First-principles data

compound; space group; case; theory; remark; result
TaMo8Fe; P4/m; -; DFT-PBEsol; -; "lowest principal resistivity ρ_min at room temperature (phonon scattering only) 10.37 uOhm cm; average transport spin polarization P (phonon scattering only) -47 %; abs(mean current spin polarization), e–ph scattering only 47 %; maximum current spin polarization in any direction (electron–phonon scattering only) 51 %"
BeZn2Se2Br2; P-4m2; -; a calculation of effective masses (r2SCAN on HSE06's structure, without spin-orbit coupling); -; "m*_DOS,e 0.25 mₑ; hole DOS mass 3.31 mₑ; avg. m_h* 1.15 mₑ; minimum interband spacing to the next-higher band over near-edge electron states 0.80 eV; effective electron mass m_n* in the direction of lowest mass 0.25 mₑ; heaviest principal electron mass 0.29 mₑ"
ScYO2Se; P3m1; temperature: 300, mass of: Sc, mass: 88.9; Boltzmann equation in the hybrid HSE06, with Sc's mass set to 88.9; -; "direction-averaged lattice thermal conductivity κ_lat at room temperature from the HSE06 phonon BTE with one element's atomic mass altered 6.22 W/(m·K); largest principal value of the HSE06 BTE lattice thermal conductivity tensor at room temperature after mass substitution on one element 6.22 W/(m·K); lowest directional κ_L at room temperature from the HSE06 phonon Boltzmann transport equation with one element's mass modified 6.22 W/(m·K); κ_L,max/κ_L,min at room temperature (HSE06 phonon BTE, mass of one element altered) 1.00; directionally averaged lattice thermal conductivity of the isotopically pure crystal at room temperature from the Boltzmann transport equation using HSE06, with an altered atomic mass for one element 6.28 W/(m·K); average fractional linewidth Γ/ω at room temperature from the HSE06 phonon BTE with a fictitious mass for one atomic species 2.86 %"
In3ScCu6Lu2O12; P-31m; -; r2SCAN+U; -; formation energy -2.04 eV per atom
beta-MoGe2; -; -; Boltzmann transport at a constant relaxation time (r2SCAN's bands fitted to HSE06's, with spin-orbit coupling); -; N_v*K* for holes (p = 10²⁰ cm⁻³, T = 600 K) 1.6
GeSi; P21; -; Boltzmann equation in r2SCAN; -; "relative coherence contribution to the lattice thermal conductivity at room temperature (BTE, r2SCAN) 0.48 %; lattice thermal conductivity anisotropy ratio κ_max/κ_min at room temperature (BTE, r2SCAN) 1.13; 300 K lattice thermal conductivity (LTC) in the lowest-κ direction from r2SCAN Boltzmann transport calculations 30.79 W/(m·K); r2SCAN BTE mode-averaged phonon linewidth normalized by frequency at room temperature 0.34 %; lattice thermal conductivity (κ_xx + κ_yy + κ_zz)/3 at room temperature in r2SCAN 32.9 W/(m·K)"
Mo5P4Te2; R3m; -; r2SCAN+D4; -; "density 7.56 g cm⁻³; electronic density of states at the Fermi level N(E_F) 0.334 per eV per atom"
Ge3As2Te6; Cm; -; r2SCAN with spin-orbit coupling; -; "VBM spin splitting (r2SCAN) 71 meV; r2SCAN spin splitting at the conduction band minimum 96 meV; linear spin-splitting coefficient at the conduction band minimum (r2SCAN) 1.89 eV Å; Rashba contribution to the spin texture at the conduction band edge (r2SCAN) 50 %; fraction of the CBM spin texture along a single axis (r2SCAN) 100 %"
DyTlSe2; R-3m; -; hybrid DFT (HSE06); without spin-orbit coupling; "assured N_v*K* for electrons (HSE06) 6.9; assured conduction-band density of states effective mass at the HSE06 level 2.38 mₑ; HSE06 minimum same-k energy spacing from the lowest conduction band to the next near the conduction band minimum (up to 5 eV) 0.01 eV"
Y2ScN2Cl; P63/mmc; -; DFT (r2SCAN); -; "density 5.03 g cm⁻³; energy relative to competing phases 158 meV/atom; atomization energy per atom 5.69 eV per atom; electronic density of states at the Fermi level N(E_F) 0.30 per eV per atom"
SnAl2GaKP4; P63mc; -; r2SCAN+rVV10; -; "density 3.27 g cm⁻³; energy relative to competing phases 19 meV/atom; atomization energy per atom 3.81 eV per atom"
WNb2Te3S6; Pmc21; -; r2SCAN, for the best-conducting or the mean polarisation; above a zero of ε1 at 0.71 eV that is too damped to count; lowest plasmon resonance energy (max-conductivity or avg. polarization) 20.44 eV
TaAuCu2Te4; P-42m; temperature: 300; r2SCAN+rVV10; -; "lattice thermal conductivity along the most conductive direction at room temperature (BTE, r2SCAN) 3.35 W/(m·K); isotopically pure average lattice thermal conductivity at room temperature (r2SCAN, BTE) 3.25 W/(m·K); proportion of heat-carrying phonon scattering due to four-phonon interactions in an r2SCAN BTE calculation at room temperature 9.2 %; phonon mean free path at which the normalized cumulative κ_L reaches 0.5 (BTE with r2SCAN, T = 300 K) 120.5 nm; lattice contribution to the thermal conductivity along a at room temperature (Boltzmann transport, r2SCAN functional) 3.35 W/(m·K); r2SCAN lattice thermal conductivity κ_L in the b direction at room temperature from the phonon Boltzmann equation 3.35 W/(m·K)"
PtSeS; F-43m; temperature: 300; Boltzmann equation in r2SCAN; -; "lattice thermal conductivity (κ_xx + κ_yy + κ_zz)/3 at room temperature in r2SCAN 36.6 W/(m·K); 300 K lattice thermal conductivity (LTC) in the lowest-κ direction from r2SCAN Boltzmann transport calculations 36.57 W/(m·K); lattice thermal conductivity anisotropy ratio κ_max/κ_min at room temperature (BTE, r2SCAN) 1.00; r2SCAN BTE mode-averaged phonon linewidth normalized by frequency at room temperature 0.25 %; relative coherence contribution to the lattice thermal conductivity at room temperature (BTE, r2SCAN) 0.49 %"
PtAlO2; R-3m; (01-12) surface; DFT (r2SCAN); -; γ_surf 1.48 J/m^2
Ag2Ni4Mn3FeP6O24; C2; -; r2SCAN+U; -; volume 10.8 Å3/atom
Cu2AgNaO4; P-1; -; r2SCAN+U; -; "phonon mean free path at 50% cumulative lattice thermal conductivity at room temperature (BTE, r2SCAN+U) 34.1 nm; four-phonon contribution to the total scattering rate of heat-carrying phonons at room temperature (BTE, r2SCAN+U) 8.9 %"
Pb3BaO; P4/nmm; -; DFT (r2SCAN); -; formation energy -1.02 eV per atom
Ga2GeSe; I-42d; (2 1 1) slab; r2SCAN+rVV10; -; γ_surf 0.81 J/m^2
HgAs2; Pna21; temperature: 300; DFT (r2SCAN); -; c-axis phonon thermal conductivity κ_ph at room temperature (Boltzmann transport equation, r²SCAN meta-GGA) 0.97 W/(m·K)
CoAcC2; P41; temperature: 300; r2SCAN+rVV10; -; c-axis phonon thermal conductivity κ_ph at room temperature (Boltzmann transport equation, r²SCAN meta-GGA) 9.43 W/(m·K)
VLiO3; R3c; -; r2SCAN+rVV10; -; volume 9.3 Å3/atom
Bi9Sm; P2/m; NM calculation; r2SCAN+rVV10; -; "density 10.01 g cm⁻³; electronic density of states at the Fermi level N(E_F) 0.374 per eV per atom"
HgMgS2; R-3m; -; HSEsol; -; "high-frequency dielectric constant 5.18; lowest zone-centre optical mode frequency 86 cm^-1; frequency of the highest optical mode at the Γ point (LO–TO splitting included) 435 cm^-1"